DFT results

compound & symmetry & case & method & ¹¹⁵In nuclear quadrupole coupling constant [MHz] & local spin population from Voronoi analysis [electrons] \\
\hline
bixbyite In$_{2}$O$_{3}$ & Ia$\bar{3}$ & molybdenum substituting for indium (Mo$_{In}$), charge +2, spin 1/2, on the In site with 6 O at a mean 2.19 Å, about C2 symmetry, nucleus: In with 6 O at 2.14 to 2.42 Å, 3.43 Å from the atom with the most spin, mean of 2 alike & PBEsol on HSE06 geometries & 208 & 0.004 \\